At the r2SCAN level, In2Al2PAs3 (space group R3m) (remark: without LO-TO splitting) shows a highest Γ-point phonon frequency of 373 1/cm.
According to HSE06, GeSi8C (space group R3m) has a mean atomic volume of 18.4 Å3/atom.